## adsorbed CH2 on Rh(111)
RPBE//rev-vdW-DF2 results
remark: the same calculation in rev-vdW-DF2 missed its lab check
formation energy ΔEf with respect to gaseous CH4 and H2: 1.19 eV

## SiH3SiH2 coadsorbed with acac on Ru(0001) (acac preadsorbed at 2.5 nm⁻²), 1.59 nm² cell, acac: acetylacetonate
RPBE//rev-vdW-DF2 results
remark: the same calculation in rev-vdW-DF2 missed its lab check on clean surfaces; an adsorbate has partly split
formation energy ΔEf with respect to gaseous SiH4 and H2: -2.54 eV

## adsorbed CH2CH2OH on Ir(111)
RPBE//rev-vdW-DF2 results
remark: the same calculation in rev-vdW-DF2 missed its lab check
formation energy referenced to gas-phase CH4, H2O and H2: 2.41 eV

## Mo(CH3)Cl adsorbed on Mo(321)
optB88-vdW//rev-vdW-DF2 results
remark: the same calculation in rev-vdW-DF2 missed its lab check
formation energy w.r.t. Mo(s) + CH4(g) + HCl(g) + H2(g): -1.83 eV

## N on O's site in amorphous InGaZnO4 (cooled at 270 K/ps), at an O site originally bonded to Ga at 1.82 Å, In at 2.14 Å, In at 2.32 Å, Fermi level at the conduction band minimum, against ½N2 and ½O2
HISS results
remark: a learned potential made the glass; not checked against measurements, and a related check on crystals missed; one site in one model
E_f (q = +1): 5.46 eV
E_f (q = -1): 3.41 eV

## adsorbed (CH3)3CN on W(110)
r2SCAN+rVV10//rev-vdW-DF2 results
remark: the same calculation in rev-vdW-DF2 missed its lab check
formation energy referenced to gas-phase CH4, NH3 and H2: 0.69 eV

## TaH2Cp adsorbed on Si-terminated TaSi2(10-12)
r2SCAN+rVV10//rev-vdW-DF2 results
remark: the same calculation in rev-vdW-DF2 missed its lab check; the surface itself rearranges
formation energy relative to Ta(s), CH4(g) and H2(g): 3.32 eV

## CH3CH(CH2)CH3 adsorbed on Al/Co-terminated CoAl(110)
r2SCAN+rVV10//rev-vdW-DF2 results
remark: the same calculation in rev-vdW-DF2 missed its lab check; the slab's lower magnetic state isn't used
formation energy ΔEf with respect to gaseous CH4 and H2: 2.10 eV

## Co(PF3) surface species on a CoSi2(111) slab with silicon termination
RPBE//rev-vdW-DF2 results
remark: the same calculation in rev-vdW-DF2 missed its lab check
formation energy w.r.t. Co(s) + HF(g) + PH3(g) + H2(g): -2.70 eV

## SiI2N(C(CH3)(NCH(CH3)2))(CH(CH3)2)(ads) on NiSi(111) with Ni/Si surface termination
r2SCAN+rVV10//rev-vdW-DF2 results
remark: the same calculation in rev-vdW-DF2 missed its lab check
E_f vs. CH4(g), NH3(g), SiH4(g), HI(g) and H2(g): 3.11 eV

## SiCH3 adsorbate on the Si termination of hexagonal MoSi2(10-11)
optB88-vdW//rev-vdW-DF2 results
remark: the same calculation in rev-vdW-DF2 missed its lab check
formation energy referenced to gas-phase CH4, SiH4 and H2: -0.58 eV

## O2 interstitial in amorphous In-Ga oxide with a cation ratio of In:Ga = 1:5, relative to O2 gas with EF at the conduction band minimum, for a void-adjacent site whose q = 0 configuration is triplet O2 with neither O metal-bound
r²SCAN results
remark: a learned potential made the glass; not checked against measurements, and a related check on crystals missed; without dispersion; one site in one model
E_f (q = 0): 0.56 eV
E_f (q = -1): -0.34 eV

## adsorbed PF2O on Pt(111)
rev-vdW-DF2 results
remark: this method missed its lab check
formation energy w.r.t. H2O(g) + PH3(g) + HF(g) + H2(g): -2.63 eV

## O2 interstitial in amorphous In-Ga oxide with a cation ratio of In:Ga = 3:1, at a site beside a void where it rests at charge 0 as a triplet O2 molecule, with O bonded to In at 2.57 Å, and O bonded to In at 2.47 Å, Fermi level at the conduction band minimum, against O2 gas
HSE results
remark: a learned potential made the glass; not checked against measurements, and a related check on crystals missed; without dispersion; one site in one model
E_f (q = 0): 1.72 eV
E_f (q = -1): 0.96 eV
E_f (q = -2): 0.45 eV

## N on O's site in amorphous In-Zn oxide (In:Zn = 5:1), at an O site originally bonded to In at 2.04 Å, In at 2.11 Å, In at 2.15 Å, Fermi level at the conduction band minimum, against ½N2 and ½O2
HSE06 (relaxed in HSE06) results
remark: a learned potential made the glass; not checked against measurements, and a related check on crystals missed; one site in one model
E_f (q = +1): 5.45 eV
E_f (q = 0): 4.54 eV
E_f (q = -1): 4.24 eV

## Al/Ni-terminated NiAl(110) with adsorbed CH3C(CH)NCHCHNC(CH2)CH3
optB88-vdW//rev-vdW-DF2 results
remark: the same calculation in rev-vdW-DF2 missed its lab check
formation energy referenced to gas-phase CH4, NH3 and H2: 8.37 eV

## adsorbed CH2C(CH)O on Cu(111)
r2SCAN+rVV10//rev-vdW-DF2 results
remark: the same calculation in rev-vdW-DF2 missed its lab check
formation energy referenced to gas-phase CH4, H2O and H2: 4.93 eV